First-principles data

WB2P4 [No. 186], (0001) slab, same orientation, cut at a different position / r2SCAN (remark: may be polar) / surface energy γ: 1.7 J m⁻²
Zr5Hg2N4 [No. 166], (0001) slab / r2SCAN / surface energy γ: 0.8 J m⁻²
RhAcSi [No. 198], (210) slab / r2SCAN / surface energy γ: 1.3 J m⁻²
In3KCl4 [No. 11], (100) slab / r2SCAN+rVV10 / surface energy γ: 0.3 J m⁻²